When Al3RhTa2 (space group P63/mmc) is calculated with SevenNet-l3i5 (machine-learned potential), the elastic constant C44 is 54.08 GPa, the Poisson's ratio (Hill average) is 0.339, the longitudinal speed of sound in a polycrystal is 5.006 km/s, the transverse speed of sound in a polycrystal is 2.472 km/s and the elastic Debye temperature is 330.9 K.
When ZnCuTiMg (space group F-43m) is calculated with HSE06, the elastic constant C44 is 83.07 GPa, the Poisson's ratio (Hill average) is 0.257, the longitudinal speed of sound in a polycrystal is 5.587 km/s, the transverse speed of sound in a polycrystal is 3.193 km/s and the elastic Debye temperature is 425.3 K.